Within SevenNet-0 (machine-learned potential), In replacing Si (InSi) in Na2CdSiO4 (C2221, #20) (1 in 4) is found to have an energy of substitution of 6.7 eV.